{"compound": "P-3m1 La2O3(0001)/I-42d CuGaSe2(101)", "method": "r2SCAN+rVV10", "ideal work of separation (W_sep) [J/m2]": 0.656, "minimum distance across the interface d_min [Å]": 1.84, "interface dipole Δ [eV]": -0.736}